Computed values

Au2S (space group Pn-3m) by r2SCAN → V_zz at the Au nucleus -51.6 ×10²¹ V/m², EFG asymmetry (Au) 0.00, Au quadrupolar coupling constant C_Q (absolute value) 683 MHz, highest NQR transition frequency for Au 341 MHz
SnIrO4 (space group Cmmm) by r2SCAN → V_zz at the Ir nucleus -15.1 ×10²¹ V/m², EFG asymmetry (Ir) 0.14, Ir quadrupolar coupling constant C_Q (absolute value) 298 MHz, highest NQR transition frequency for Ir 150 MHz
Y4RhBr5 (space group C2/m) by r2SCAN+rVV10 → V_zz at the Rh nucleus -9.40 ×10²¹ V/m², EFG asymmetry (Rh) 0.78
MgPdPt2B (space group P4/mmm) by r2SCAN → V_zz at the Pd nucleus -2.40 ×10²¹ V/m²